Relaxed structures from a DFT study of Li on Zn's site at the S core of the 30° Shockley partial in ZnS (F-43m)

They can include metastable forms and reference structures, such as a clean host or a free molecule. Learned potentials proposed many of the starting structures, and made any amorphous part.

The defect in the dipole's cell (LiS288Zn287, charge +1), relaxed in r2SCAN:
576
Lattice="20.4859 -18.6917 0.9476 19.2474 18.6917 -1.1336 0 0 15.2456" pbc="T T T"
Zn 12.668 9.683 -0.463
Zn 25.898 9.767 -0.527
S 12.693 12.041 -0.461
S 25.895 12.077 -0.49
S 21.549 5.834 -0.362
Zn 17.111 6.587 -0.363
Zn 23.728 6.64 -0.423
S 17.102 8.926 -0.399
S 23.712 8.959 -0.442
Zn 19.302 9.713 -0.394
S 19.318 12.048 -0.375
Zn 14.912 12.801 -0.388
Zn 21.52 12.848 -0.404
Zn 21.606 3.508 -0.276
S 21.56 15.178 -0.338
Zn 17.183 15.937 -0.298
S 17.406 -0.393 -0.056
S 24.025 -0.397 -0.07
Zn 19.585 0.388 -0.083
Zn 26.153 0.447 -0.103
Zn 12.971 0.375 -0.04
S 22.01 -3.499 0.099
Zn 17.551 -2.72 0.103
Zn 24.203 -2.736 0.117
S 15.367 -3.495 0.187
S 28.753 -3.44 0.219
Zn 15.435 -5.82 0.259
Zn 28.74 -5.828 0.306
S 13.244 -6.601 0.387
Zn 11.006 -2.701 0.36
Zn 8.847 -5.838 0.545
Zn 30.993 -2.776 0.54
S 8.839 -3.539 0.612
S 35.444 -3.544 0.628
Zn 4.521 -2.701 0.737
Zn 9.026 0.371 0.738
S 31.18 -0.397 0.809
S 37.776 -0.413 0.766
Zn 35.608 0.382 0.806
S 4.585 -0.372 0.888
Zn 2.423 0.415 0.931
S 35.748 2.711 0.985
Zn 4.83 3.525 1.077
Zn 31.47 3.611 1.113
S 9.306 2.698 1.172
S 31.445 5.906 1.183
Zn 7.111 6.62 1.226
Zn 29.256 0.635 1.315
S 29.254 2.88 1.347
Zn 11.547 3.395 1.424
S 11.555 5.772 1.402
Zn 27.018 6.696 1.356
S 27.012 9 1.369
Zn 24.813 12.876 1.427
S 24.85 5.862 1.48
Zn 13.762 6.551 1.49
Zn 20.427 6.61 1.541
S 13.776 8.907 1.451
S 20.412 8.941 1.511
Zn 15.984 9.684 1.503
Zn 22.605 9.743 1.469
S 16.01 12.03 1.517
S 22.615 12.068 1.495
Zn 18.22 12.818 1.534
S 16.104 2.709 1.606
S 22.73 2.721 1.638
Zn 18.294 3.487 1.636
Zn 24.88 3.548 1.557
S 18.237 5.821 1.55
S 18.269 15.156 1.599
Zn 20.483 15.962 1.578
S 20.721 -0.398 1.829
S 27.328 -0.379 1.829
Zn 16.269 0.383 1.84
Zn 22.886 0.398 1.813
S 14.093 -0.393 1.909
S 23.083 -15.94 2.023
S 18.679 -3.503 2.01
S 25.361 -3.483 2.039
Zn 20.867 -2.729 1.987
Zn 18.71 -15.176 2.061
S 18.766 -12.845 2.13
S 25.372 -12.821 2.113
Zn 20.975 -12.055 2.101
S 20.992 -9.718 2.122
Zn 23.197 -8.944 2.124
S 23.191 -6.599 2.091
Zn 18.746 -5.833 2.094
Zn 25.394 -5.839 2.126
Zn 14.241 -2.712 2.092
Zn 27.569 -2.749 2.087
Zn 14.408 -12.025 2.215
S 27.619 -9.715 2.184
Zn 16.586 -8.933 2.171
S 16.552 -6.609 2.156
S 29.851 -6.605 2.23
S 14.386 -9.711 2.257
Zn 29.838 -8.977 2.277
Zn 12.13 -5.802 2.301
S 12.067 -3.486 2.299
Zn 9.968 -8.922 2.393
S 9.947 -6.615 2.441
Zn 32.077 -5.883 2.387
S 32.113 -3.519 2.448
Zn 34.355 -2.772 2.536
Zn 7.809 -2.7 2.541
S 5.598 -3.494 2.632
S 7.935 -0.375 2.686
S 34.483 -0.423 2.699
Zn 32.355 0.43 2.737
Zn 38.886 0.393 2.68
S 1.327 -0.392 2.828
Zn 5.76 0.41 2.764
Zn 34.698 3.524 2.898
S 5.93 2.749 2.987
S 32.481 2.739 3.001
Zn 8.173 3.494 3.043
S 8.211 5.845 3.141
Zn 30.348 6.686 3.103
S 28.141 5.932 3.249
Zn 28.116 3.646 3.265
Zn 10.442 6.555 3.292
S 10.455 8.924 3.25
Zn 12.668 9.679 3.349
Zn 25.898 9.768 3.285
S 25.895 12.081 3.326
S 12.731 2.662 3.386
S 14.898 5.795 3.409
S 21.548 5.834 3.449
Zn 17.099 6.577 3.447
Zn 23.727 6.641 3.388
S 17.097 8.918 3.412
S 23.711 8.961 3.37
Zn 19.297 9.71 3.417
S 12.693 12.037 3.35
S 19.317 12.045 3.436
Zn 14.911 12.798 3.422
Zn 21.52 12.847 3.407
S 26.006 2.751 3.466
Zn 14.933 3.449 3.486
Zn 21.605 3.508 3.535
S 21.566 15.179 3.474
Zn 17.182 15.936 3.51
S 19.431 2.713 3.554
S 17.427 -0.401 3.742
S 24.025 -0.399 3.731
Zn 19.598 0.387 3.719
Zn 26.153 0.445 3.703
Zn 12.934 0.345 3.803
Zn 21.999 -15.167 3.934
S 22.009 -3.501 3.899
Zn 17.554 -2.728 3.908
Zn 24.201 -2.737 3.924
S 19.783 -15.964 3.96
S 22.063 -12.829 4.004
Zn 17.685 -12.056 4.04
Zn 24.278 -12.053 4.018
S 24.303 -9.706 4.035
Zn 19.886 -8.945 4.026
S 19.866 -6.611 3.997
S 26.525 -6.584 4.044
Zn 22.063 -5.84 3.988
S 15.374 -3.512 3.989
S 28.752 -3.441 4.031
S 15.479 -12.847 4.103
S 17.686 -9.728 4.065
Zn 26.516 -8.943 4.082
Zn 15.439 -5.834 4.064
Zn 28.739 -5.828 4.118
Zn 13.28 -8.93 4.169
S 13.248 -6.615 4.184
S 11.078 -9.701 4.283
Zn 11.017 -2.709 4.267
Zn 8.85 -5.841 4.363
S 8.843 -3.534 4.44
S 35.444 -3.546 4.438
Zn 30.992 -2.776 4.351
Zn 4.527 -2.703 4.553
S 31.179 -0.398 4.62
S 37.772 -0.414 4.572
Zn 9.024 0.41 4.608
Zn 35.606 0.383 4.616
S 4.64 -0.37 4.673
Zn 2.458 0.408 4.729
S 11.074 -0.503 4.771
S 35.746 2.712 4.794
Zn 4.832 3.517 4.897
Zn 31.468 3.604 4.924
S 9.272 2.73 4.976
S 31.444 5.898 4.993
Zn 7.109 6.614 5.044
Zn 29.253 0.63 5.125
S 29.252 2.875 5.158
Zn 11.53 3.372 5.236
S 11.551 5.752 5.22
Zn 27.018 6.691 5.166
S 27.01 8.994 5.179
Zn 24.807 12.871 5.243
S 24.85 5.861 5.29
Zn 13.757 6.54 5.302
S 13.772 8.897 5.263
S 20.407 8.938 5.322
Zn 15.98 9.678 5.314
Zn 22.601 9.739 5.281
S 16.007 12.025 5.328
S 22.61 12.065 5.308
Zn 18.216 12.815 5.344
S 16.104 2.694 5.416
S 22.734 2.721 5.446
Zn 18.292 3.486 5.445
Zn 24.884 3.547 5.367
S 18.231 5.818 5.361
Zn 20.423 6.608 5.351
S 18.265 15.154 5.408
Zn 20.476 15.962 5.386
S 20.743 -0.4 5.629
S 27.323 -0.381 5.639
Zn 22.904 0.399 5.62
S 14.201 -0.432 5.746
Zn 16.345 0.369 5.66
S 23.09 -15.947 5.835
S 18.696 -3.512 5.808
S 25.357 -3.483 5.849
Zn 20.879 -2.731 5.793
Zn 18.709 -15.175 5.871
S 18.762 -12.843 5.94
S 25.373 -12.829 5.923
Zn 20.971 -12.053 5.912
S 20.987 -9.716 5.933
Zn 23.193 -8.942 5.936
S 23.186 -6.598 5.902
Zn 18.753 -5.841 5.9
Zn 25.39 -5.838 5.938
Zn 14.292 -2.744 5.919
Zn 27.566 -2.75 5.898
Zn 14.411 -12.046 6.018
S 27.618 -9.721 5.997
Zn 16.59 -8.949 5.976
S 16.563 -6.627 5.954
S 29.849 -6.607 6.041
S 14.393 -9.736 6.05
Zn 29.836 -8.979 6.09
Zn 12.16 -5.883 6.126
Zn 9.968 -8.94 6.204
Zn 32.075 -5.885 6.199
S 12.132 -3.578 6.154
S 9.954 -6.632 6.252
S 32.112 -3.521 6.259
Zn 34.354 -2.773 6.346
Zn 7.797 -2.707 6.364
S 5.59 -3.498 6.453
S 7.899 -0.379 6.524
S 34.482 -0.424 6.509
Zn 32.353 0.427 6.548
Zn 38.887 0.393 6.481
S 1.329 -0.391 6.617
Zn 5.723 0.407 6.611
Zn 34.697 3.522 6.71
S 5.923 2.745 6.81
S 32.48 2.737 6.813
Zn 8.165 3.489 6.886
Zn 30.345 6.672 6.915
S 8.208 5.838 6.961
Zn 28.116 3.639 7.077
S 28.138 5.926 7.061
Zn 10.439 6.55 7.107
S 10.453 8.918 7.061
Zn 25.895 9.758 7.095
S 25.89 12.07 7.137
S 12.715 2.602 7.21
S 14.889 5.774 7.221
Zn 23.729 6.639 7.198
S 17.09 8.909 7.224
S 23.708 8.957 7.18
Zn 12.666 9.676 7.16
Zn 19.291 9.703 7.229
S 12.691 12.034 7.161
S 19.309 12.039 7.247
Zn 14.91 12.796 7.233
Zn 21.511 12.842 7.22
S 26.005 2.749 7.278
Zn 14.928 3.426 7.295
Zn 21.616 3.513 7.343
S 21.55 5.836 7.258
Zn 17.091 6.567 7.258
S 21.547 15.172 7.284
Zn 17.18 15.936 7.319
S 19.443 2.716 7.36
S 17.507 -0.413 7.547
S 24.025 -0.398 7.547
Zn 19.659 0.394 7.531
Zn 26.154 0.444 7.517
Zn 13.086 0.326 7.644
Zn 22 -15.168 7.745
S 22.009 -3.498 7.713
Zn 17.601 -2.739 7.719
Zn 24.202 -2.736 7.736
S 19.783 -15.964 7.77
S 22.061 -12.829 7.813
Zn 24.277 -12.055 7.829
S 24.301 -9.707 7.845
Zn 19.883 -8.944 7.839
S 19.864 -6.61 7.811
Zn 22.061 -5.838 7.801
S 15.436 -3.555 7.793
S 28.75 -3.441 7.842
S 15.476 -12.849 7.918
Zn 17.682 -12.056 7.853
S 17.682 -9.729 7.881
Zn 26.514 -8.946 7.896
S 26.523 -6.585 7.855
Zn 15.466 -5.873 7.874
Zn 28.736 -5.828 7.929
Zn 13.296 -9 7.975
S 13.29 -6.697 7.985
S 11.077 -9.717 8.096
Zn 11.05 -2.926 8.097
Zn 8.847 -5.872 8.173
S 35.442 -3.548 8.249
Zn 30.991 -2.777 8.162
S 8.836 -3.561 8.252
Zn 4.503 -2.705 8.37
S 31.18 -0.399 8.433
S 37.773 -0.413 8.377
Zn 35.607 0.383 8.425
S 4.581 -0.375 8.483
Zn 2.418 0.414 8.536
Zn 8.838 0.393 8.511
S 35.744 2.713 8.607
Zn 4.832 3.518 8.726
Zn 31.468 3.6 8.737
S 11.011 -0.603 8.756
S 9.284 2.689 8.797
S 31.444 5.895 8.807
Zn 29.254 0.628 8.94
Zn 7.11 6.608 8.868
S 29.252 2.873 8.971
S 11.55 5.744 9.029
Zn 27.017 6.686 8.979
S 27.006 8.989 8.991
Zn 11.548 3.369 9.072
S 24.849 5.86 9.102
Zn 13.756 6.538 9.114
S 13.771 8.895 9.073
S 20.406 8.937 9.133
Zn 15.978 9.677 9.126
Zn 22.599 9.733 9.093
S 16.004 12.023 9.139
S 22.601 12.056 9.119
Zn 24.796 12.855 9.056
S 16.123 2.703 9.222
Zn 24.886 3.547 9.18
S 18.237 5.823 9.17
Zn 20.428 6.609 9.162
Zn 18.213 12.814 9.156
S 18.258 15.153 9.22
Zn 20.469 15.961 9.2
S 22.735 2.722 9.259
Zn 18.311 3.494 9.251
Zn 16.44 0.394 9.437
Zn 22.909 0.4 9.442
S 14.319 -0.464 9.479
S 20.748 -0.396 9.463
S 27.323 -0.381 9.453
S 23.083 -15.943 9.648
S 18.706 -3.51 9.639
Zn 20.888 -2.728 9.613
Zn 18.707 -15.174 9.681
S 25.371 -12.827 9.735
Zn 20.97 -12.052 9.723
S 20.985 -9.715 9.745
Zn 23.191 -8.942 9.747
S 23.185 -6.596 9.714
Zn 18.757 -5.84 9.721
Zn 25.389 -5.838 9.749
S 25.356 -3.482 9.662
Zn 14.354 -2.789 9.704
Zn 27.566 -2.75 9.71
S 18.761 -12.842 9.753
Zn 14.412 -12.053 9.84
S 27.617 -9.724 9.808
Zn 16.59 -8.952 9.798
S 16.568 -6.629 9.786
S 14.395 -9.744 9.884
Zn 29.834 -8.979 9.901
S 29.849 -6.607 9.851
Zn 12.185 -6.009 9.912
S 12.232 -3.718 9.896
Zn 9.963 -8.951 10.018
Zn 32.075 -5.885 10.009
S 9.953 -6.644 10.066
S 32.112 -3.521 10.07
Zn 34.355 -2.773 10.157
Zn 7.742 -2.705 10.164
S 5.556 -3.523 10.26
S 7.784 -0.428 10.348
S 34.485 -0.424 10.321
Zn 38.874 0.394 10.294
S 1.311 -0.392 10.432
Zn 5.678 0.408 10.421
Zn 32.356 0.428 10.361
Zn 34.697 3.523 10.525
S 5.932 2.745 10.624
S 32.481 2.738 10.627
Zn 30.347 6.675 10.728
Zn 8.208 3.446 10.754
S 8.213 5.821 10.77
S 11.104 -0.601 10.878
Zn 28.116 3.641 10.89
S 28.139 5.927 10.874
Zn 10.436 6.55 10.92
S 10.454 8.921 10.869
Zn 25.902 9.77 10.908
S 25.903 12.082 10.945
S 12.771 2.658 11.016
S 14.909 5.805 11.03
Zn 23.732 6.642 11.011
S 17.098 8.922 11.035
S 23.714 8.961 10.992
Zn 12.666 9.679 10.97
Zn 19.298 9.71 11.041
S 12.691 12.037 10.971
Zn 14.91 12.798 11.045
Zn 21.511 12.844 11.032
S 26.005 2.749 11.092
Zn 14.964 3.466 11.107
S 21.552 5.838 11.07
Zn 17.109 6.583 11.07
S 19.31 12.044 11.059
S 21.542 15.173 11.097
Zn 17.18 15.936 11.134
S 19.441 2.718 11.174
Zn 21.615 3.513 11.156
Zn 13.186 0.365 11.316
Zn 26.155 0.445 11.333
S 17.473 -0.4 11.386
S 24.026 -0.397 11.367
Zn 19.637 0.395 11.358
S 22.011 -3.498 11.534
Zn 17.597 -2.728 11.541
S 19.777 -15.963 11.581
Zn 21.993 -15.164 11.556
S 22.059 -12.826 11.624
Zn 24.276 -12.052 11.641
S 19.866 -6.609 11.632
Zn 22.063 -5.837 11.616
S 15.427 -3.532 11.633
Zn 24.204 -2.736 11.552
S 15.477 -12.848 11.74
Zn 17.683 -12.055 11.669
S 17.683 -9.727 11.702
S 24.301 -9.705 11.655
Zn 19.884 -8.943 11.655
Zn 26.515 -8.945 11.706
S 26.524 -6.584 11.665
Zn 15.46 -5.855 11.697
Zn 28.737 -5.827 11.74
S 28.751 -3.44 11.653
Zn 11.059 -2.872 11.709
Zn 13.296 -8.985 11.808
S 13.286 -6.68 11.832
S 11.079 -9.714 11.91
Zn 8.854 -5.82 11.986
S 8.851 -3.508 12.047
Zn 30.992 -2.776 11.974
S 35.442 -3.546 12.061
Zn 4.499 -2.703 12.183
S 31.181 -0.398 12.244
S 37.773 -0.413 12.195
Zn 35.607 0.382 12.239
S 4.553 -0.376 12.304
Li 9.07 0.325 12.269
Zn 2.4 0.416 12.352
S 35.745 2.712 12.421
Zn 4.828 3.52 12.524
Zn 31.469 3.606 12.55
S 9.353 2.701 12.63
S 31.445 5.901 12.621
Zn 7.116 6.607 12.668
Zn 29.256 0.632 12.753
S 29.253 2.877 12.784
S 11.574 5.784 12.835
Zn 27.019 6.694 12.79
S 27.012 8.998 12.803
Zn 11.547 3.405 12.877
S 24.851 5.863 12.914
Zn 13.772 6.562 12.925
S 13.78 8.915 12.884
S 20.411 8.94 12.944
Zn 15.987 9.689 12.938
Zn 22.604 9.739 12.903
S 22.609 12.063 12.928
Zn 24.805 12.87 12.861
S 16.115 2.711 13.037
Zn 24.883 3.548 12.992
S 18.239 5.823 12.983
Zn 20.43 6.611 12.974
S 16.009 12.033 12.952
Zn 18.218 12.819 12.969
S 18.262 15.157 13.034
Zn 20.474 15.964 13.015
S 22.732 2.722 13.073
Zn 18.303 3.491 13.066
S 14.14 -0.404 13.293
S 20.733 -0.396 13.283
S 27.326 -0.38 13.266
Zn 16.31 0.385 13.253
Zn 22.897 0.4 13.257
Zn 20.879 -2.728 13.43
S 23.077 -15.941 13.457
Zn 18.707 -15.174 13.495
S 25.372 -12.823 13.543
Zn 20.972 -12.053 13.535
S 23.188 -6.597 13.527
Zn 18.752 -5.834 13.537
S 18.694 -3.503 13.462
S 25.359 -3.482 13.475
Zn 14.272 -2.73 13.504
Zn 27.568 -2.749 13.523
S 18.763 -12.843 13.566
S 20.988 -9.715 13.557
S 27.62 -9.723 13.617
Zn 16.589 -8.939 13.614
Zn 23.195 -8.942 13.559
S 16.56 -6.615 13.608
Zn 25.392 -5.837 13.561
Zn 14.411 -12.039 13.659
S 14.393 -9.727 13.713
Zn 29.836 -8.978 13.71
S 29.851 -6.606 13.662
Zn 12.155 -5.854 13.712
S 12.116 -3.547 13.662
Zn 9.968 -8.927 13.824
Zn 32.076 -5.884 13.821
S 9.955 -6.619 13.869
S 32.114 -3.52 13.882
Zn 34.355 -2.772 13.97
Zn 7.771 -2.643 14.003
S 5.58 -3.509 14.063
S 7.774 -0.369 14.141
S 34.485 -0.424 14.134
Zn 38.879 0.393 14.112
Zn 5.672 0.416 14.22
Zn 32.357 0.43 14.172
S 1.318 -0.39 14.26
Zn 34.698 3.525 14.337
S 32.482 2.74 14.438
S 5.927 2.759 14.427
Zn 8.205 3.468 14.473
Zn 30.348 6.691 14.539
S 8.214 5.836 14.582
Zn 28.116 3.648 14.701
S 28.141 5.935 14.685
Zn 10.44 6.558 14.719
S 10.456 8.928 14.682
S 12.764 2.692 14.824
S 14.912 5.813 14.843
S 26.006 2.752 14.903
Zn 14.953 3.472 14.921
S 19.43 2.715 14.988
S 10.921 -0.515 15.062
S 19.779 -15.964 15.393
Zn 21.995 -15.165 15.367
S 22.063 -12.827 15.436
Zn 24.279 -12.053 15.449
S 19.867 -6.609 15.441
Zn 22.064 -5.838 15.427
Zn 17.685 -12.053 15.48
S 17.687 -9.725 15.511
S 24.304 -9.705 15.466
Zn 19.887 -8.943 15.465
Zn 26.517 -8.944 15.513
S 26.527 -6.584 15.476
S 15.48 -12.845 15.551
Zn 13.279 -8.918 15.614
S 11.078 -9.695 15.719
